{"compound": "rhombohedral As₂Cu₃Na₂Rb", "space_group": "R3̄m, No. 166", "method": "HSE06 hybrid DFT", "calculated bandgap [eV]": 1.21}
{"compound": "monoclinic KPbSe₄Ta", "space_group": "P2₁/m, No. 11", "method": "r2SCAN+rVV10", "calculated bandgap [eV]": 2.28}
{"compound": "rhombohedral Dy₃K₄PuS₈", "space_group": "R3̄m, No. 166", "method": "r2SCAN+rVV10", "remark": "4f levels left out", "calculated bandgap [eV]": 0.95}
{"compound": "monoclinic FeNiSe₄", "space_group": "C2/m, No. 12", "method": "HSE06 hybrid DFT", "calculated bandgap [eV]": 0.00}
{"compound": "cubic FeZn₄Zr", "space_group": "F4̄3m, No. 216", "method": "r2SCAN meta-GGA", "calculated bandgap [eV]": 0.00}
{"compound": "monoclinic C₉H₇AgBF₄N₇", "space_group": "P2₁/m, No. 11", "method": "HSE06 hybrid DFT", "calculated bandgap [eV]": 3.18}
{"compound": "scheelite-type F₄SrZn", "method": "GW (G0W0 from r2SCAN)", "calculated bandgap [eV]": 9.80}
{"compound": "RbAg2TaCl8", "space_group": "P-1", "method": "r2SCAN+rVV10", "calculated bandgap [eV]": 1.15}